DFT results

Calculations on V_O near the a-Al2O3/bixbyite-In2O3(001) interface (7.3 Å into the bixbyite In2O3 from interface 1, at a site bonded to 4 In) with HISS (remark: one site in one model; shallow levels aren't counted) yield an energetically favored charge state for a Fermi energy at the top of the bixbyite In2O3 valence band of 2 e and a q_stable (EF = E_CBM of bixbyite In2O3) of 0.00 e.